Calculated properties

Task: estimate the PBEsol+SOC result for a (10-10)-oriented hexagonal Al5Mn surface in P6322 (4.1 Å thick film).
Answer: work function φ 4.3 eV

Q: What does rev-vdW-DF2 give for a neutral carbon interstitial defect in rhombohedral IrSr6Ba8 in R-3 (cell size N_atoms = 30)?
A: The D(E) averaged from about 0.4 eV below to about 0.4 eV above EF is 1.217 states/eV per atom.